First-principles data

pyrite-type SnO2 [Pa-3], Be substituting for Sn, 1 in 16 by r2SCAN → a-axis lattice constant 5.094 Å, doped-site bond distance d_avg, averaged over the 6 nearest neighbours 2.164 Å, ΔV/V (per-atom volumes) -0.411 %
Ta2Te2Se [C2/m], sheet, 1 layer by LDA → E_vac − E_F 5.10 eV
Sc2MnGaC [C2/m] by PBEsol → V/N 14.7 Å³/atom
rhombohedral ZnNiY2O6(11-20) [#148], 10.9 Å slab by vdW-DF2 (remark: doubtful: it includes the strain energy of another functional's geometry) → E_surf 0.97 J m-2
tetragonal Ga2IrRuSr [#119] by r2SCAN → V/N 19.2 Å³/atom
La3CoAl3Si2 [P-62m] by PBEsol → lowest ω_opt(Γ) (< 0 if imaginary) 100.2 cm⁻¹
Tl2S2Te [Cmc21] by PBEsol → V/N 26.7 Å³/atom
monoclinic Sn5Ge3P8 [#8] by r²SCAN+D3(BJ) → mean interatomic distance between germanium and its 4 nearest neighbouring atoms 2.441 Å, mean interatomic distance between tin and its 4 nearest neighbouring atoms 2.568 Å
rhombohedral Pt2IrBa6 [#148], point defect Y_Ba, substituted fraction x = 1/24 by vdW-DF-C09 → density of states within about 0.4 eV of the Fermi energy 0.615 states/eV per atom
tetragonal Cu2AgSbTe4 [#121], point defect Bi_Te, substituted fraction x = 1/20 by HSE06 → energy of substitution 1.24 eV
MnFeGe [Pnma], (100) surface, 12.8 Å film by HISS → total magnetic moment per atom 2.06 μB/atom
trigonal RuZrI6 [#157], point defect Sc_Zr, substituted fraction x = 1/6 by LDA (remark: doubtful: it includes the strain energy of another functional's geometry) → energy of substitution -0.43 eV